With DFT-r2SCAN, we obtain for Ca₃Pd₂Pt₇ (No. 166) an unscreened intraband plasma energy of 3.77 eV, a lowest of the three principal unscreened plasma energies of 1.95 eV, a −ε′/ε″ (633 nm) of 0.46, an opaque-surface solar absorptance α_sol of 34 %, a T_vis of a 10 nm film of 22 % and a spectral extent of optical hyperbolicity of 0.00 eV. With r2SCAN+rVV10, we obtain for ordered Cs₀.₅K₀.₅NaSe (No. 99) an energy separation between the two highest valence bands of 0.00 eV.